Compound, Space group, System, Theory, Result
MgNi5Sn, P4/mmm, -, LAK, DOS within ~0.2 eV of EF 0.982 states/eV per atom
BaCdCu2P2, P-3m1, on the lattice of BaMgCu2P2, GGA-PBEsol, DOS within ~0.2 eV of EF 0.119 states/eV per atom
WB4, Immm, +1.12% shear strain between [100] and [010], DFT-LDA, DOS within ~0.2 eV of EF 0.094 states/eV per atom
Ta3Ru, Pm-3n, -, OFR2, DOS within ~0.2 eV of EF 0.629 states/eV per atom
Ge9Sn, I-4, -, GFN1-xTB (tight binding), DOS within ~0.2 eV of EF 0.018 states/eV per atom
TiCo4Ge3, I4/mmm, -, GGA-PBEsol, DOS within ~0.2 eV of EF 0.908 states/eV per atom; spin polarization P close to the Fermi level -47.66 %; maximum local spin moment 0.695 μ_B
BaMgZn2, R3m, "+2% uniaxial strain along [0001], other dimensions held", r²SCAN+SOC, DOS within ~0.2 eV of EF 0.704 states/eV per atom; average vF 4.205 10⁵ m/s; energy relative to the unstrained structure 1.753 meV per atom; axial stress under uniaxial loading (tensile positive) 0.953 GPa
yuanjiangite (AuSn), -, +1% biaxial strain in the (0001) plane, PBEsol+D3(BJ), DOS within ~0.2 eV of EF 0.322 states/eV per atom; average vF 11.62 10⁵ m/s; energy relative to the unstrained structure 2.053 meV per atom; mean biaxial stress (tension positive) 1.757 GPa
NpMn2Si2, I4/mmm, -, r²SCAN, DOS within ~0.2 eV of EF 0.761 states/eV per atom; spin polarization P close to the Fermi level -20.92 %; maximum local spin moment 3.476 μ_B
NiAg4Al5, P3m1, -3% biaxial strain in the (0001) plane, TPSS, DOS within ~0.2 eV of EF 0.361 states/eV per atom
Ir2Co3PtAl2, Pmmm, +0.5% biaxial strain in the (001) plane, r²SCAN, DOS within ~0.2 eV of EF 0.473 states/eV per atom; spin polarization P close to the Fermi level -41.54 %; maximum local spin moment 1.970 μ_B; energy relative to the unstrained structure 0.508 meV per atom; mean biaxial stress (tension positive) 1.300 GPa
Ni3Co4Pt3, P3m1, -, DFT-LDA, DOS within ~0.2 eV of EF 1.209 states/eV per atom; spin polarization P close to the Fermi level -68.38 %; maximum local spin moment 1.785 μ_B